Calculated properties

Formula  Symmetry  System  Functional  Remark  Result  experimental value
CaPt₄Si₂  Pnma  (001) face  r2SCAN  -  E_surf 1.11 J m-2  -
CsNdCdTe₃  Cmcm  -  HSE06+D3  4f levels left out  calculated Eg 1.98 eV  -
Cs₃Cu₂Br₆  I4/mmm  -  r2SCAN  -  calculated density 4.38 g/cm^3; signed distance to the hull of all other phases (positive above) 24 meV atom⁻¹; E_coh 2.92 eV per atom; N(EF) 0.13 per eV per atom  -
Mg₇Hg₈CdO₁₆  C2/m  -  B3LYP  -  calculated fundamental gap including spin–orbit effects 3.56 eV; calculated density 7.80 g/cm^3; signed distance to the hull of all other phases (positive above) 17 meV atom⁻¹  -
beta-sodium diuranate  -  (221̄) face  r2SCAN  -  E_surf 0.55 J m-2  -
MoIn₃Al₈Sb₁₂  P1  -  r2SCAN+rVV10  -  bulk modulus B 53 GPa  -
HgCd₂Se₃  Cc  -  r2SCAN+rVV10  -  calculated density 6.41 g/cm^3; signed distance to the hull of all other phases (positive above) 12 meV atom⁻¹; E_coh 2.47 eV per atom  -
ramsdellite titanium dioxide  -  NSP calculation  r2SCAN+U  -  calculated density 3.87 g/cm^3  TiO2 (TiO2-R (ramsdellite), Pnma): density 3.87 g/cm³
Sc₂₃Al₄₀AsO₉₆  C222  -  HSE06  -  calculated fundamental gap including spin–orbit effects 5.02 eV  -
SrPdF₅  C2/c  -  HSE06  -  calculated Eg 2.93 eV  -
Ba3Pt  Cmmm  (010) surface  r2SCAN  -  E_surf 0.19 J m-2  -
Na2Y(CO3)F3  Pbca  -  HSE06  -  calculated Eg 7.47 eV  -
Cu₁₆Fe₈SbSi₇Se₃₂  C2  -  r2SCAN  -  V/N 21.4 Å³ per atom  -
Fe₈Ni  R3̄  -  r2SCAN  -  bulk modulus B 186 GPa  -
Pt₃Sn₂Sb₄  Pm  -  r2SCAN  -  magnetic moment per atom 0.00 μB per atom  -
Zr₃AlC₂  P3̄m1  -  r2SCAN+rVV10  -  calculated density 5.67 g/cm^3; signed distance to the hull of all other phases (positive above) 35 meV atom⁻¹; E_coh 7.04 eV per atom; N(EF) 0.24 per eV per atom  Zr3AlC2 (P63/mmc): density 5.77 g/cm³ (theoretical density from lattice parameters)